Calculated properties

r2SCAN predicts that Ba2MgF6 (P-3m1, trigonal) (remark: without LO-TO splitting) has a highest phonon wavenumber at q = 0 (without LO–TO splitting) of 454 cm^-1.